rhombohedral Ir2CoPt [R3m], point defect V_Ir^0 (next to 9 Ir and 3 Pt), supercell size: 36 atoms by PBEsol => density of states within about 0.4 eV of the Fermi level 1.203 states/eV per atom, spin polarisation near the Fermi level -17.65 %, net spin moment of the cell 16.12 μB, largest spin moment on one atom 1.729 μB
rhombohedral LaCuO3, point defect As_Cu, 1/8 substitution by HSEsol (remark: doubtful: the cells may differ in a second way, such as a distortion that only some of them made, so their differences needn't come from the stated change) => density of states within about 0.4 eV of the Fermi level 0.062 states/eV per atom
triclinic SrMg11Pt [P-1] by r2SCAN => density of states within about 0.4 eV of the Fermi level 0.465 states/eV per atom
rhombohedral MgYSc4Se8 [R3m], point defect Mg_Se^0 (next to 1 Mg and 3 Sc), supercell size: 28 atoms by r2SCAN => density of states within about 0.4 eV of the Fermi level 0.609 states/eV per atom
monoclinic LaZr2CrN4 [P21/m], point defect O_N (next to 1 Cr), 1/16 substitution by r2SCAN => density of states within about 0.4 eV of the Fermi level 0.451 states/eV per atom
Ge3Si3C4 [C2] by HSE06 => density of states within about 0.4 eV of the Fermi level 0.085 states/eV per atom
monoclinic ordered Hf0.375Zr0.375Ti0.25N [Cm], point defect N_i^0, supercell size: 48 atoms by OFR2 => density of states within about 0.4 eV of the Fermi level 0.335 states/eV per atom
monoclinic Mo5Al3 [C2/c], point defect Cr_Mo (14-fold site), 1/20 substitution by BEEF-vdW => density of states within about 0.4 eV of the Fermi level 0.637 states/eV per atom